DFT results

At the r2SCAN+U level, perovskite YTiO3 (Pnma) shows a rms displacement at 298 K (O, a) of 0.077 Å, a rms displacement at 298 K (O, b) of 0.081 Å and a rms displacement at 298 K (O, c) of 0.077 Å.